Computed values

With r2SCAN+D3(BJ)-ATM, we obtain for Ti₂NbIn (P4/mmm) a density of states within about 0.2 eV of the Fermi level of 0.946 states/eV per atom and a mean Fermi velocity of 3.369 10⁵ m/s.